DFT results

When paratellurite (O₂Te) (+2.4% axial strain in the [100] direction) is calculated with r2SCAN+rVV10, the energy relative to the unstrained cell is -0.070 meV/atom and the uniaxial stress, positive in tension is 0.086 GPa.
We ran LDA+U on F₆HfTa (space group No. 225) (remark: doubtful: a missing or small moment may come from starting with too little spin, or none) and found that its calculated band gap is 0.00 eV.
When Mg2SnSiAs4 (space group I-4) is calculated with BEEF-vdW, the elastic Debye temperature is 285.5 K.
When Mo2GaC MAX phase (space group P63/mmc) (+2% uniaxial strain along [1-100]) is calculated with hybrid DFT (HSE06), the volume is 13.2 Å³/atom.